First-principles data

low-density a-InGaZnO$_4$ model with ρ = 4.75 g·cm⁻³, In atom (bonded to 5 O; 2.79 Å from the defect) at interstitial H (charge -1; as H on metal; nearest metals In at 1.9 Å, In at 2.1 Å, In at 2.8 Å, In at 2.8 Å and Zn at 2.9 Å) by HSE06 on r2SCAN geometries (remark: such values missed their lab check, which had only other elements; a learned potential made the glass; the structure isn't a minimum in HSE06; usually not the lowest form at this charge; the sign means little, as η is near 1) -> ¹¹⁵In quadrupolar coupling constant C_Q -147 MHz